* Na2H2P2O7·6H2O [C2/c]: r²SCAN+rVV10 average Bader volume of Na 8.2 Å³, average Bader volume of H 1.7 Å³, average Bader volume of P 2.9 Å³, average Bader volume of O 17.7 Å³
* Rb3La(PO4)2 [P-3m1, trigonal]: r2SCAN average Bader volume of Rb 26.0 Å³, average Bader volume of La 18.7 Å³, average Bader volume of P 2.8 Å³, average Bader volume of O 17.6 Å³
* Co2NiPt8 [C2/m, monoclinic]: r2SCAN average Bader volume of Co 9.8 Å³, average Bader volume of Ni 10.1 Å³, average Bader volume of Pt 16.0 Å³
* RbAg3Te2 [C2/m, monoclinic]: r²SCAN+rVV10 average Bader volume of Rb 29.2 Å³, average Bader volume of Ag 20.5 Å³, average Bader volume of Te 38.9 Å³
* La3RhPd2 [Cmmm, orthorhombic]: r2SCAN average Bader volume of La 21.8 Å³, average Bader volume of Rh 26.1 Å³, average Bader volume of Pd 26.5 Å³
* ZrPd5Al4 [P4/mmm, tetragonal]: r2SCAN average Bader volume of Zr 15.3 Å³, average Bader volume of Pd 21.6 Å³, average Bader volume of Al 6.5 Å³
* Ag2PbAuBr8 [P2/m, monoclinic]: r²SCAN+rVV10 average Bader volume of Ag 19.4 Å³, average Bader volume of Pb 25.7 Å³, average Bader volume of Au 19.6 Å³, average Bader volume of Br 34.7 Å³
* CsK2Ca2Cl7 [I4/mmm, tetragonal]: r²SCAN+rVV10 average Bader volume of Cs 38.4 Å³, average Bader volume of K 23.9 Å³, average Bader volume of Ca 12.4 Å³, average Bader volume of Cl 35.8 Å³